DFT results

## alpha-quartz SiO<sub>2</sub> (space group P3<sub>2</sub>21, trigonal), substitutional Ir impurity at the Si site, net spin 3 μB at charge 0 and 2 μB at charge -1, in a metastable form at charge -1
HISS results
remark: such values missed their lab check
E<sub>em</sub>^vert (e⁻ capture, initial q = 0): 3.00 eV
E<sub>opt</sub> (vertical), electron photoionization to the conduction band from charge -1: 5.15 eV
vertical photoluminescence energy for hole capture at charge -1: 3.82 eV
vertical absorption energy for exciting a valence band electron to the defect at charge 0: 5.97 eV

## monoclinic HfO<sub>2</sub> (space group P2<sub>1</sub>/c, monoclinic), substitutional vanadium impurity at the Hf site, net spin 2 μB at charge -1 and 3 μB at charge -2
r²SCAN results
remark: the host also self-traps holes; such energies were too low in their lab check
vertical photoluminescence energy for hole capture at charge -2: 2.94 eV

## Si, substitutional Ni impurity, net spin 0 μB at charge 0 and 1 μB at charge -1
DD-r2SCAN results
remark: the spin is unsure; such values missed their lab check
E<sub>em</sub>^vert (e⁻ capture, initial q = 0): 0.39 eV
E<sub>opt</sub> (vertical), electron photoionization to the conduction band from charge -1: 0.67 eV
vertical photoluminescence energy for hole capture at charge -1: 0.48 eV
vertical absorption energy for exciting a valence band electron to the defect at charge 0: 0.76 eV

## diamond-cubic Ge (space group Fd-3m), Ga on Ge's site next to a vacancy of Ge, net spin 0 μB at charge -1 and 1 μB at charge -2
HSE06 results
remark: the spin is unsure; depends on the cell's size; such energies were too low in their lab check
E<sub>em</sub>^vert (e⁻ capture, initial q = -1): 0.37 eV
E<sub>opt</sub> (vertical), electron photoionization to the conduction band from charge -2: 0.45 eV
vertical photoluminescence energy for hole capture at charge -2: 0.34 eV
vertical absorption energy for exciting a valence band electron to the defect at charge -1: 0.42 eV

## β-Si3N4 (space group P63/m), Se on N's site, on the N site with 3 Si neighbours at a mean 1.74 Å, net spin 0 μB at charge -1 and 1 μB at charge -2, in a metastable form at charge -1
HSE06 results
remark: it has rearranged away from the named sites; one charge is never the lowest (negative U); such energies were too low in their lab check
E<sub>em</sub>^vert (e⁻ capture, initial q = -1): 0.32 eV
E<sub>opt</sub> (vertical), electron photoionization to the conduction band from charge -2: 2.56 eV
vertical photoluminescence energy for hole capture at charge -2: 3.21 eV
vertical absorption energy for exciting a valence band electron to the defect at charge -1: 5.45 eV

## InGaZnO4 (space group P2/m), Mn on Ga's site, with its cations ordered, net spin 2 μB at charge +2 and 3 μB at charge +1
HISS results
remark: such values missed their lab check
E<sub>em</sub>^vert (e⁻ capture, initial q = +2): 2.23 eV
vertical absorption energy for exciting a valence band electron to the defect at charge +2: 1.81 eV

## monoclinic ZrO<sub>2</sub> (space group P2<sub>1</sub>/c, monoclinic), substitutional W impurity at the Zr site, net spin 0 μB at charge +2 and 1 μB at charge +1
HSE06 results
remark: such energies were too low in their lab check
E<sub>em</sub>^vert (e⁻ capture, initial q = +2): 1.41 eV
E<sub>opt</sub> (vertical), electron photoionization to the conduction band from charge +1: 3.23 eV

## alpha-Al<sub>2</sub>O<sub>3</sub> (space group R-3c, rhombohedral), substitutional Pd impurity at the Al site, net spin 1 μB at charge -2 and 0 μB at charge -3
DD-r2SCAN results
remark: such values missed their lab check
E<sub>em</sub>^vert (e⁻ capture, initial q = -2): 0.41 eV
E<sub>opt</sub> (vertical), electron photoionization to the conduction band from charge -3: 3.75 eV
vertical photoluminescence energy for hole capture at charge -3: 6.40 eV
vertical absorption energy for exciting a valence band electron to the defect at charge -2: 9.74 eV

## 4H-SiC, substitutional Pt impurity at the Si site, on the hexagonal site of Si, net spin 0 μB at charge +2 and 1 μB at charge +1
HSE06 results
remark: such energies were too low in their lab check
E<sub>em</sub>^vert (e⁻ capture, initial q = +2): 2.26 eV
E<sub>opt</sub> (vertical), electron photoionization to the conduction band from charge +1: 2.85 eV
vertical photoluminescence energy for hole capture at charge +1: 0.29 eV
vertical absorption energy for exciting a valence band electron to the defect at charge +2: 0.88 eV